Computed values

low-density amorphous InGaZnO₄ (5.24 g/cm³), O atom (neighbours Ga at 1.85 Å (which has 3 O), In at 2.05 Å (5 O), In at 2.15 Å (5 O); 2.79 Å from the defect) at an O vacancy (charge +1; the missing O was bonded to 1 Ga and 3 Zn; nearest metals Ga at 1.8 Å, Zn at 2.5 Å, Zn at 2.5 Å, Zn at 2.7 Å and Zn at 3.7 Å) by HSE06 on r²SCAN geometries (remark: not checked against measurements; a learned potential made the glass; this form is never the stable one in HSE06) => contact hyperfine parameter for O-17 -67.7 MHz, ¹⁷O hyperfine coupling Axx (smallest-magnitude principal value) -54.2 MHz, principal value of A(¹⁷O) with the second-largest magnitude -55.0 MHz, principal ¹⁷O HFCC (largest in magnitude) -94.0 MHz
amorphous In-Ga-Zn-O (In:Ga:Zn = 1:3:2), O atom (neighbours Ga at 1.84 Å (which has 4 O), Ga at 1.84 Å (3 O), Zn at 2.09 Å (5 O); 2.59 Å from the defect) at an O vacancy (charge +1; the missing O was bonded to 1 In, 1 Ga and 2 Zn; nearest metals Ga at 1.6 Å, Zn at 1.8 Å, In at 2.6 Å, Zn at 2.8 Å and Ga at 3.4 Å) by r²SCAN (remark: not checked against measurements; a learned potential made the glass; this form is never the stable one in HSE06) => contact hyperfine parameter for O-17 -32.7 MHz, ¹⁷O hyperfine coupling Axx (smallest-magnitude principal value) -20.7 MHz, principal value of A(¹⁷O) with the second-largest magnitude -21.0 MHz, principal ¹⁷O HFCC (largest in magnitude) -56.5 MHz
amorphous Ga-Zn mixed oxide with a molar Ga-to-Zn ratio of 2:1, O atom (neighbours Ga at 1.81 Å (which has 4 O), Ga at 1.90 Å (4 O), Ga at 2.14 Å (5 O); 2.38 Å from the defect) at an O vacancy (charge +1; the missing O was bonded to 2 Ga and 1 Zn; nearest metals Zn at 1.6 Å, Ga at 1.7 Å, Ga at 3.1 Å, Ga at 3.3 Å and Ga at 3.3 Å) by LAK on r²SCAN geometries (remark: not checked against measurements; a learned potential made the glass; this form is never the stable one in HSE06) => contact hyperfine parameter for O-17 -51.0 MHz, ¹⁷O hyperfine coupling Axx (smallest-magnitude principal value) -37.9 MHz, principal value of A(¹⁷O) with the second-largest magnitude -38.2 MHz, principal ¹⁷O HFCC (largest in magnitude) -77.0 MHz
amorphous Ga-Zn mixed oxide with a molar Ga-to-Zn ratio of 5:1, O atom (neighbours Ga at 1.82 Å (which has 4 O), Ga at 1.97 Å (6 O), Ga at 2.01 Å (4 O); 2.64 Å from the defect) at an O vacancy (charge +1; the missing O was bonded to 3 Ga; nearest metals Ga at 1.9 Å, Ga at 2.1 Å, Ga at 2.2 Å, Zn at 2.9 Å and Ga at 3.0 Å) by HSE06 on r²SCAN geometries (remark: not checked against measurements; a learned potential made the glass; it may ionize in a larger cell; this form is never the stable one in HSE06) => contact hyperfine parameter for O-17 -94.0 MHz, ¹⁷O hyperfine coupling Axx (smallest-magnitude principal value) -85.0 MHz, principal value of A(¹⁷O) with the second-largest magnitude -85.0 MHz, principal ¹⁷O HFCC (largest in magnitude) -112 MHz
amorphous Ga-Zn mixed oxide with a molar Ga-to-Zn ratio of 1:1, O atom (neighbours Ga at 1.82 Å (which has 4 O), Ga at 1.84 Å (3 O), Zn at 2.03 Å (4 O); 2.61 Å from the defect) at an O vacancy (charge +1; the missing O was bonded to 2 Ga and 1 Zn; nearest metals Zn at 1.5 Å, Ga at 1.8 Å, Ga at 3.0 Å, Ga at 3.1 Å and Ga at 3.3 Å) by r²SCAN (remark: not checked against measurements; a learned potential made the glass; this form is never the stable one in HSE06) => contact hyperfine parameter for O-17 -49.0 MHz, ¹⁷O hyperfine coupling Axx (smallest-magnitude principal value) -34.9 MHz, principal value of A(¹⁷O) with the second-largest magnitude -35.1 MHz, principal ¹⁷O HFCC (largest in magnitude) -77.1 MHz
amorphous In-Ga-Zn oxide (In:Ga:Zn = 1:1:2), O atom (neighbours Ga at 1.89 Å (which has 4 O), Zn at 2.01 Å (5 O), Zn at 2.12 Å (5 O), In at 2.27 Å (6 O); 2.49 Å from the defect) at interstitial H (charge 0; as H on metal; nearest metals Zn at 1.7 Å, Zn at 2.3 Å, In at 2.7 Å, Ga at 2.7 Å and Zn at 3.0 Å) by LAK on r²SCAN geometries (remark: a learned potential made the glass; this form is never the stable one in HSE06) => contact hyperfine parameter for O-17 -32.5 MHz, ¹⁷O hyperfine coupling Axx (smallest-magnitude principal value) -19.2 MHz, principal value of A(¹⁷O) with the second-largest magnitude -19.4 MHz, principal ¹⁷O HFCC (largest in magnitude) -58.8 MHz
amorphous In-Ga mixed oxide with a molar In-to-Ga ratio of 3:1, O atom (neighbours Ga at 1.80 Å (which has 3 O), In at 2.20 Å (6 O), In at 2.22 Å (6 O); 2.91 Å from the defect) at an O vacancy (charge +1; the missing O was bonded to 1 In and 2 Ga; nearest metals Ga at 1.7 Å, In at 2.1 Å, Ga at 2.4 Å, Ga at 2.7 Å and Ga at 3.5 Å) by HSE06 on r²SCAN geometries (remark: not checked against measurements; a learned potential made the glass; this form is never the stable one in HSE06) => contact hyperfine parameter for O-17 -47.4 MHz, ¹⁷O hyperfine coupling Axx (smallest-magnitude principal value) -26.4 MHz, principal value of A(¹⁷O) with the second-largest magnitude -27.2 MHz, principal ¹⁷O HFCC (largest in magnitude) -88.6 MHz
amorphous In-Zn mixed oxide with a molar In-to-Zn ratio of 1:1, O atom (neighbours Zn at 1.97 Å (which has 4 O), In at 2.15 Å (5 O), In at 2.22 Å (6 O), In at 2.28 Å (5 O); 5.39 Å from the defect) at an O vacancy holding one H (charge 0; as H on metal; the missing O was bonded to 2 In and 2 Zn; nearest metals In at 2.0 Å, Zn at 2.1 Å, In at 2.2 Å, Zn at 2.3 Å and Zn at 3.0 Å) by r²SCAN (remark: not checked against measurements; a learned potential made the glass; it may ionize in a larger cell; this form is never the stable one in HSE06) => contact hyperfine parameter for O-17 -49.1 MHz, ¹⁷O hyperfine coupling Axx (smallest-magnitude principal value) -37.1 MHz, principal value of A(¹⁷O) with the second-largest magnitude -37.2 MHz, principal ¹⁷O HFCC (largest in magnitude) -72.9 MHz
amorphous In-Ga-Zn oxide (In:Ga:Zn = 2:3:1), O atom (neighbours Ga at 1.87 Å (which has 3 O), Ga at 1.89 Å (4 O), Ga at 1.91 Å (4 O); 3.02 Å from the defect) at an O vacancy (charge +1; the missing O was bonded to 1 In and 2 Ga; nearest metals Ga at 1.7 Å, In at 2.1 Å, Ga at 2.6 Å, Ga at 2.6 Å and Ga at 3.4 Å) by LAK on r²SCAN geometries (remark: not checked against measurements; a learned potential made the glass; this form is never the stable one in HSE06) => contact hyperfine parameter for O-17 -60.8 MHz, ¹⁷O hyperfine coupling Axx (smallest-magnitude principal value) -54.0 MHz, principal value of A(¹⁷O) with the second-largest magnitude -54.2 MHz, principal ¹⁷O HFCC (largest in magnitude) -74.2 MHz